Calculations on BaCaNSbSr (Pmmm) with LDA yield a formation energy referenced to the P4/mmm phases of SrCa2NSb and SrBa2NSb of 38.24 meV atom⁻¹.